formula  space group  case  method  remark  result
Nb4B2SnGe  P-6m2, No. 187  -  HSE06  -  electronic density of states near the Fermi level (within about 0.2 eV) 0.424 states/eV per atom
Ag4Cu  P4/mmm  (101) surface, 8.4 Å film  r²SCAN+rVV10  -  electronic density of states near the Fermi level (within about 0.2 eV) 0.309 states/eV per atom
(10-10) ScTi2Zn6 surface  P6/mmm, No. 191  12.7 Å thick film  GGA-PBEsol  -  electronic density of states near the Fermi level (within about 0.2 eV) 0.992 states/eV per atom
MnAu2Ag6  C2/m  (001) surface, 12.1 Å film  r²SCAN  -  electronic density of states near the Fermi level (within about 0.2 eV) 0.283 states/eV per atom; spin polarisation near the Fermi level -8.63 %; largest on-site spin moment 4.434 μB
Zr3TiAs4  P3m1  (11-20) surface, 9.3 Å film  HSE06  -  electronic density of states near the Fermi level (within about 0.2 eV) 0.448 states/eV per atom
Co2Pt2NiAl  -  (010) film, about 7 Å thick (on the ordered crystal's own axes)  LDA  -  electronic density of states near the Fermi level (within about 0.2 eV) 1.260 states/eV per atom; spin polarisation near the Fermi level -57.74 %; largest on-site spin moment 1.606 μB
Sc2IrAl  P4/mmm  (110) surface, 9.3 Å film  r²SCAN  -  electronic density of states near the Fermi level (within about 0.2 eV) 0.587 states/eV per atom
(001) Ni2Cu surface  C2/c, No. 15  6.1 Å thick film  HSE06  doubtful: the cells may be in different spin or electronic states, so their differences needn't come from the stated change  electronic density of states near the Fermi level (within about 0.2 eV) 0.211 states/eV per atom; spin polarisation near the Fermi level -1.45 %; largest on-site spin moment 0.968 μB
(100) YFe4Si2 surface  P42/mnm, No. 136  3.5 Å thick film  HSE06  -  electronic density of states near the Fermi level (within about 0.2 eV) 0.384 states/eV per atom; largest on-site spin moment 3.064 μB
(11-20) PtAuAg2 surface  R-3m, No. 166  8.4 Å thick film  r²SCAN+rVV10  doubtful  electronic density of states near the Fermi level (within about 0.2 eV) 0.580 states/eV per atom
Zn2Al7  P-31m  (10-10) surface, 8.5 Å film  r²SCAN  -  electronic density of states near the Fermi level (within about 0.2 eV) 0.295 states/eV per atom
(100) LaTiAlGe2 surface  I-4m2, No. 119  8.1 Å thick film  r²SCAN  -  electronic density of states near the Fermi level (within about 0.2 eV) 0.731 states/eV per atom